Calculated properties

1. lanthanum aluminate (10−10) covered by silver (111): r²SCAN+rVV10 with HSE06 band edges electron barrier 1.84 eV
2. Ta4N5 (100) contact on silicon carbide (100) (F-43m): r²SCAN+rVV10 with HSE06 band edges (remark: this method failed a lab check: a barrier's change between two metals on one substrate) electron barrier 0.789 eV, hole barrier 1.43 eV
3. copper dialuminide (101) contact on trigonal germanium dioxide (10-11): r²SCAN+rVV10 with HSE06 band edges (remark: this method failed a lab check: a barrier's change between two metals on one substrate) electron barrier 0.507 eV, hole barrier 4.93 eV
4. Gd2BiO2 (001) contact on Li2AgSb (110): r²SCAN+rVV10 with HSE06 band edges (remark: this method failed a lab check: a barrier's change between two metals on one substrate; 4f levels left out) electron barrier 0.942 eV, hole barrier -0.276 eV
5. Pm-3m LaZn(100) on Pnna GeAsSe(001): r²SCAN+rVV10 with HSE06 band edges (remark: this method failed a lab check: a barrier's change between two metals on one substrate) electron barrier 1.19 eV, hole barrier 1.09 eV
6. Nb5Se4 (110) contact on calcium fluoride (111), fit 2: r²SCAN+rVV10 with HSE06 band edges (remark: this method failed a lab check: a barrier's change between two metals on one substrate) electron barrier 2.69 eV, hole barrier 6.80 eV
7. monolayer hafnium disulfide contacted by HfSiS: r²SCAN+rVV10 with HSE06 band edges (remark: this method failed a lab check: a barrier's change between two contacts, against spectra) electron barrier 0.267 eV, hole barrier 1.79 eV
8. molybdenum monocarbide (10-10) contact on trigonal lanthanum oxide (0001): r²SCAN+rVV10 with HSE06 band edges (remark: this method failed a lab check: a barrier's change between two metals on one substrate) electron barrier 1.76 eV, hole barrier 3.52 eV
9. hafnium monosilicide (210) contact on CuBS2 (101): r²SCAN+rVV10 with HSE06 band edges (remark: this method failed a lab check: a barrier's change between two metals on one substrate) electron barrier 1.76 eV, hole barrier 0.976 eV
10. monolayer MoSSe (S side down) contacted by hafnium ditelluride: r²SCAN+rVV10 with HSE06 band edges (remark: this method failed a lab check: a barrier's change between two contacts, against spectra) electron barrier 0.510 eV, hole barrier 1.44 eV
11. diyttrium carbide (0001) contact on Cu2CdSiS4 (010): r²SCAN+rVV10 with HSE06 band edges (remark: this method failed a lab check: a barrier's change between two metals on one substrate) electron barrier 0.669 eV, hole barrier 1.69 eV
12. Pm-3m HoHg(110) on Ama2 Sr2GeSe4(100), fit 2: r²SCAN+rVV10 with HSE06 band edges (remark: this method failed a lab check: a barrier's change between two metals on one substrate; 4f levels left out) electron barrier 0.797 eV, hole barrier 1.84 eV